Crystal; Space group; Case; Functional; 300 K Seebeck coefficient when doped to 1e+18 carriers per cubic centimeter [μV/K]; 300 K Seebeck coefficient when doped to 1e+19 carriers per cubic centimeter [μV/K]; 300 K Seebeck coefficient when doped to 1e+20 carriers per cubic centimeter [μV/K]; 300 K Seebeck coefficient when doped to 1e+21 carriers per cubic centimeter [μV/K]
B20 RhGe; P2_13; electrons as charge carriers; HSE06 + spin-orbit coupling; 16; 16; 13; -21